Relaxed structures from a DFT study of GeH4 adsorbed on Si(111), with one CH3 on each top Si atom

They can include metastable forms and reference structures, such as a clean host or a free molecule. Learned potentials proposed many of the starting structures, and made any amorphous part.

A slab (C9GeH40Si54), relaxed in r2SCAN+rVV10 with the first 27 atoms held:
104
Lattice="11.531 0 0 -5.7655 9.9862 0 0 0 28" pbc="T T F"
H 1.919 1.111 5
H 5.762 1.111 5
H 9.606 1.111 5
H -0.003 4.44 5
H 3.841 4.44 5
H 7.684 4.44 5
H -1.925 7.769 5
H 1.919 7.769 5
H 5.762 7.769 5
Si 1.922 1.11 6.495
Si 5.766 1.11 6.495
Si 9.609 1.11 6.495
Si 0 4.438 6.495
Si 3.844 4.438 6.495
Si 7.687 4.438 6.495
Si -1.922 7.767 6.495
Si 1.922 7.767 6.495
Si 5.766 7.767 6.495
Si 0 0 7.28
Si 3.844 0 7.28
Si 7.687 0 7.28
Si -1.922 3.329 7.28
Si 1.922 3.329 7.28
Si 5.766 3.329 7.28
Si -3.844 6.657 7.28
Si 0 6.657 7.28
Si 3.844 6.657 7.28
Si 0.002 -0.001 9.628
Si 3.845 -0.001 9.629
Si 7.689 -0.001 9.628
Si -1.92 3.328 9.628
Si 1.924 3.329 9.628
Si 5.767 3.328 9.628
Si -3.842 6.657 9.629
Si 0.002 6.657 9.629
Si 3.845 6.656 9.628
Si 0.003 2.218 10.412
Si 3.846 2.218 10.414
Si 7.689 2.218 10.412
Si -1.919 5.547 10.414
Si 1.924 5.547 10.415
Si 5.768 5.547 10.414
Si -3.841 8.875 10.414
Si 0.002 8.875 10.414
Si 3.846 8.875 10.412
Si 0.005 2.217 12.761
Si 3.848 2.216 12.764
Si 7.69 2.217 12.761
Si -1.918 5.545 12.764
Si 1.925 5.545 12.765
Si 5.769 5.545 12.764
Si -3.84 8.873 12.763
Si 0.004 8.873 12.764
Si 3.847 8.871 12.761
Si 9.614 1.105 13.545
Si 1.926 1.106 13.553
Si 5.77 1.106 13.554
Si 0.004 4.434 13.556
Si 3.848 4.435 13.555
Si 7.692 4.435 13.555
Si -1.918 7.763 13.554
Si 1.926 7.764 13.555
Si 5.77 7.764 13.553
C 9.619 1.108 15.45
C 1.93 1.107 15.459
C 5.778 1.11 15.46
C 0.004 4.432 15.462
C 3.853 4.435 15.461
C 7.699 4.431 15.461
C -1.913 7.763 15.46
C 1.933 7.766 15.462
C 5.774 7.764 15.459
H 2.538 0.289 15.848
H 10.229 0.293 15.844
H 8.607 0.99 15.841
H 2.337 2.042 15.848
H 6.184 2.047 15.846
H 10.023 2.046 15.834
H 4.46 3.615 15.849
H 8.307 3.611 15.845
H 4.261 5.369 15.85
H -1.305 6.944 15.848
H 2.54 6.947 15.85
H 6.381 6.944 15.847
H -1.506 8.698 15.849
H 6.183 8.698 15.848
H 6.391 0.295 15.85
H 0.919 0.99 15.853
H 4.769 0.991 15.858
H 0.608 3.611 15.852
H -1.009 4.319 15.853
H 2.842 4.32 15.854
H 6.689 4.312 15.858
H 0.413 5.365 15.854
H 8.107 5.363 15.854
H -2.924 7.647 15.854
H 4.763 7.65 15.853
H 0.922 7.65 15.856
H 2.341 8.7 15.85
H 7.548 2.054 18.171
H -1.811 3.253 18.261
H 9.614 0.834 18.817
Ge 8.877 2.162 18.904
H 8.625 2.51 20.363

A slab (C9GeH40Si54), relaxed in r2SCAN+rVV10 with the first 27 atoms held:
104
Lattice="11.531 0 0 -5.7655 9.9862 0 0 0 28" pbc="T T F"
H 1.919 1.111 5
H 5.762 1.111 5
H 9.606 1.111 5
H -0.003 4.44 5
H 3.841 4.44 5
H 7.684 4.44 5
H -1.925 7.769 5
H 1.919 7.769 5
H 5.762 7.769 5
Si 1.922 1.11 6.495
Si 5.766 1.11 6.495
Si 9.609 1.11 6.495
Si 0 4.438 6.495
Si 3.844 4.438 6.495
Si 7.687 4.438 6.495
Si -1.922 7.767 6.495
Si 1.922 7.767 6.495
Si 5.766 7.767 6.495
Si 0 0 7.28
Si 3.844 0 7.28
Si 7.687 0 7.28
Si -1.922 3.329 7.28
Si 1.922 3.329 7.28
Si 5.766 3.329 7.28
Si -3.844 6.657 7.28
Si 0 6.657 7.28
Si 3.844 6.657 7.28
Si 0 0.001 9.629
Si 3.842 0.001 9.629
Si 7.687 0.001 9.629
Si -1.923 3.329 9.629
Si 1.921 3.329 9.629
Si 5.765 3.329 9.629
Si -3.845 6.658 9.629
Si -0.001 6.658 9.629
Si 3.843 6.658 9.629
Si 0 2.219 10.415
Si 3.844 2.22 10.415
Si 7.687 2.219 10.415
Si -1.922 5.548 10.415
Si 1.921 5.547 10.413
Si 5.765 5.548 10.415
Si -3.844 8.877 10.416
Si -0.001 8.877 10.413
Si 3.844 8.877 10.413
Si -0.001 2.218 12.765
Si 3.842 2.219 12.766
Si 7.686 2.219 12.765
Si -1.923 5.548 12.765
Si 1.92 5.547 12.762
Si 5.765 5.547 12.765
Si -3.845 8.876 12.766
Si -0.003 8.877 12.762
Si 3.844 8.877 12.762
Si 1.92 7.768 13.546
Si 1.921 1.109 13.557
Si 5.765 1.109 13.556
Si 9.608 1.108 13.556
Si -0.001 4.438 13.555
Si 3.843 4.439 13.556
Si 7.687 4.438 13.556
Si -1.922 7.766 13.557
Si 5.765 7.766 13.556
C 1.923 1.112 15.463
C 5.767 1.108 15.463
C 9.609 1.107 15.463
C 0.002 4.442 15.461
C 3.843 4.443 15.463
C 7.688 4.439 15.463
C -1.917 7.768 15.463
C 1.929 7.761 15.451
C 5.763 7.767 15.462
H 0.406 5.379 15.847
H 2.541 6.938 15.824
H 0.92 7.638 15.85
H 2.337 8.692 15.848
H 2.529 0.293 15.855
H 6.372 0.287 15.852
H 10.215 0.287 15.852
H 0.91 0.997 15.855
H 4.755 0.995 15.855
H 8.597 0.992 15.854
H 2.329 2.047 15.852
H 6.177 2.042 15.853
H 10.017 2.041 15.854
H 0.613 3.627 15.854
H 4.448 3.624 15.855
H 8.294 3.621 15.854
H -1.009 4.325 15.854
H 2.83 4.329 15.854
H 6.675 4.325 15.854
H 4.249 5.378 15.852
H 8.095 5.374 15.852
H -1.31 6.95 15.854
H 6.368 6.947 15.855
H -2.929 7.653 15.857
H 4.75 7.652 15.852
H -1.51 8.704 15.852
H 6.169 8.701 15.853
H 1.729 5.532 18.187
H 3.821 6.865 18.277
H 1.646 7.932 18.822
Ge 2.458 6.65 18.917
H 2.639 6.269 20.378

A slab (C9GeH40Si54), relaxed in r2SCAN+rVV10 with the first 27 atoms held:
104
Lattice="11.531 0 0 -5.7655 9.9862 0 0 0 28" pbc="T T F"
H 1.919 1.111 5
H 5.762 1.111 5
H 9.606 1.111 5
H -0.003 4.44 5
H 3.841 4.44 5
H 7.684 4.44 5
H -1.925 7.769 5
H 1.919 7.769 5
H 5.762 7.769 5
Si 1.922 1.11 6.495
Si 5.766 1.11 6.495
Si 9.609 1.11 6.495
Si 0 4.438 6.495
Si 3.844 4.438 6.495
Si 7.687 4.438 6.495
Si -1.922 7.767 6.495
Si 1.922 7.767 6.495
Si 5.766 7.767 6.495
Si 0 0 7.28
Si 3.844 0 7.28
Si 7.687 0 7.28
Si -1.922 3.329 7.28
Si 1.922 3.329 7.28
Si 5.766 3.329 7.28
Si -3.844 6.657 7.28
Si 0 6.657 7.28
Si 3.844 6.657 7.28
Si -0.001 0 9.628
Si 3.844 0 9.628
Si 7.687 0 9.629
Si -1.923 3.33 9.629
Si 1.921 3.329 9.628
Si 5.766 3.329 9.628
Si -3.844 6.657 9.629
Si 0 6.658 9.629
Si 3.844 6.658 9.629
Si -0.001 2.219 10.412
Si 3.845 2.219 10.412
Si 7.687 2.219 10.415
Si -1.922 5.548 10.416
Si 1.922 5.548 10.414
Si 5.766 5.548 10.415
Si -3.844 8.876 10.412
Si 0 8.877 10.414
Si 3.844 8.877 10.414
Si -0.003 2.219 12.761
Si 3.844 2.22 12.76
Si 7.687 2.219 12.765
Si -1.922 5.547 12.766
Si 1.921 5.547 12.765
Si 5.765 5.547 12.765
Si -3.844 8.873 12.761
Si -0.001 8.876 12.765
Si 3.843 8.875 12.764
Si 1.921 1.108 13.542
Si 5.765 1.109 13.554
Si 9.609 1.108 13.555
Si 0.001 4.436 13.556
Si 3.843 4.438 13.554
Si 7.687 4.437 13.556
Si -1.922 7.767 13.556
Si 1.922 7.766 13.555
Si 5.766 7.766 13.555
C 1.926 1.112 15.447
C 5.763 1.11 15.46
C 9.614 1.111 15.461
C 0.005 4.436 15.462
C 3.848 4.436 15.46
C 7.691 4.438 15.462
C -1.922 7.771 15.463
C 1.924 7.769 15.461
C 5.77 7.769 15.462
H 2.54 0.298 15.836
H 0.917 0.994 15.845
H 4.75 0.992 15.85
H 10.026 2.044 15.848
H 2.33 2.052 15.829
H 4.458 3.619 15.848
H 2.329 8.704 15.85
H 6.371 0.293 15.853
H 10.217 0.289 15.851
H 8.602 1.001 15.854
H 6.165 2.046 15.852
H 0.612 3.617 15.852
H 8.3 3.62 15.851
H -1.006 4.321 15.855
H 2.838 4.316 15.856
H 6.679 4.32 15.855
H 0.413 5.371 15.851
H 4.252 5.372 15.851
H 8.096 5.373 15.851
H 6.375 6.949 15.853
H -1.317 6.952 15.855
H 2.531 6.951 15.853
H -2.935 7.658 15.854
H 0.912 7.653 15.853
H 4.758 7.657 15.855
H -1.515 8.706 15.852
H 6.179 8.704 15.85
H 3.855 2.429 18.197
H 3.098 0.095 18.57
H 1.46 1.963 18.655
Ge 2.888 1.547 18.973
H 3.142 1.704 20.465

A slab (C9GeH40Si54), relaxed in r2SCAN+rVV10 with the first 27 atoms held:
104
Lattice="11.531 0 0 -5.7655 9.9862 0 0 0 28" pbc="T T F"
H 1.919 1.111 5
H 5.762 1.111 5
H 9.606 1.111 5
H -0.003 4.44 5
H 3.841 4.44 5
H 7.684 4.44 5
H -1.925 7.769 5
H 1.919 7.769 5
H 5.762 7.769 5
Si 1.922 1.11 6.495
Si 5.766 1.11 6.495
Si 9.609 1.11 6.495
Si 0 4.438 6.495
Si 3.844 4.438 6.495
Si 7.687 4.438 6.495
Si -1.922 7.767 6.495
Si 1.922 7.767 6.495
Si 5.766 7.767 6.495
Si 0 0 7.28
Si 3.844 0 7.28
Si 7.687 0 7.28
Si -1.922 3.329 7.28
Si 1.922 3.329 7.28
Si 5.766 3.329 7.28
Si -3.844 6.657 7.28
Si 0 6.657 7.28
Si 3.844 6.657 7.28
Si 0 -0.001 9.628
Si 3.844 0 9.629
Si 7.688 0 9.629
Si -1.922 3.329 9.628
Si 1.922 3.329 9.628
Si 5.766 3.329 9.629
Si -3.844 6.657 9.629
Si 0 6.657 9.629
Si 3.844 6.657 9.629
Si 0.001 2.219 10.412
Si 3.845 2.219 10.414
Si 7.688 2.219 10.414
Si -1.921 5.548 10.414
Si 1.923 5.547 10.414
Si 5.766 5.547 10.416
Si -3.843 8.876 10.414
Si 0.001 8.876 10.415
Si 3.844 8.876 10.414
Si 0.001 2.217 12.761
Si 3.845 2.218 12.764
Si 7.688 2.217 12.764
Si -1.922 5.546 12.763
Si 1.923 5.546 12.763
Si 5.766 5.546 12.767
Si -3.843 8.874 12.764
Si 0.001 8.875 12.765
Si 3.845 8.874 12.764
Si 1.924 1.108 13.551
Si 5.767 1.107 13.555
Si 9.611 1.107 13.552
Si 0.001 4.437 13.55
Si 3.845 4.436 13.557
Si 7.69 4.436 13.557
Si -1.921 7.765 13.555
Si 1.923 7.765 13.555
Si 5.767 7.766 13.557
C 1.921 1.109 15.457
C 5.77 1.108 15.461
C 9.617 1.111 15.458
C 0.006 4.433 15.456
C 3.846 4.434 15.463
C 7.696 4.435 15.463
C -1.918 7.765 15.461
C 1.926 7.765 15.461
C 5.769 7.768 15.464
H 10.228 0.295 15.849
H 0.907 0.991 15.843
H 2.322 2.045 15.849
H 10.024 2.048 15.842
H 0.618 3.614 15.839
H 2.526 0.291 15.852
H 6.376 0.288 15.851
H 4.758 0.994 15.854
H 8.608 0.996 15.856
H 6.178 2.042 15.851
H 4.453 3.615 15.852
H 8.304 3.616 15.852
H -1.004 4.31 15.851
H 2.834 4.317 15.856
H 6.685 4.319 15.858
H 0.411 5.366 15.851
H 4.252 5.368 15.854
H 8.103 5.37 15.853
H -1.313 6.945 15.851
H 2.532 6.945 15.851
H 6.376 6.949 15.854
H -2.931 7.651 15.853
H 0.914 7.65 15.854
H 4.757 7.652 15.855
H -1.511 8.7 15.851
H 2.335 8.699 15.851
H 6.176 8.703 15.854
H -0.052 0.809 18.407
H 1.289 2.898 18.394
H -1.191 3.015 18.396
Ge 0.016 2.244 18.907
H 0.018 2.252 20.427
